NbAl (space group Cmmm) | DFT-r2SCAN (remark: doubtful) | mean Fermi velocity 6.010 10⁵ m/s
Sc3Al2BN6 (space group P3m1) | rSCAN | hole mass (harmonic mean over directions) 1.811 m_e
monoclinic In2Ga5AlN8 (space group Cm, monoclinic), +4.5% biaxial strain in the (100) plane | HSE06@PBE | calculated band gap 2.0 eV
Mg2CdZnO4 (space group P4/mmm), +3% biaxial strain in the (001) plane | SevenNet-l3i5 (machine-learned potential) | lowest optical phonon at the zone centre (negative if imaginary) -63.83 cm⁻¹